Computed values

According to harmonic transition-state theory on r2SCAN+rVV10//rev-vdW-DF2, the Langmuir–Hinshelwood step Zn(C2H5)* + RuOF4* → Zn(C2H5)F* + RuOF3* on Ru(0001) (remark: the same calculation in rev-vdW-DF2 missed its lab check on barriers; a lower minimum lies just before the saddle) has a log10 of the site-normalized forward rate constant in s⁻¹ at unit coverages, 200 °C of 11.8, a log10 of the site-normalized forward rate constant in s⁻¹ at unit coverages, 300 °C of 12.1 and a log10 of the site-normalized forward rate constant in s⁻¹ at unit coverages, 400 °C of 12.3.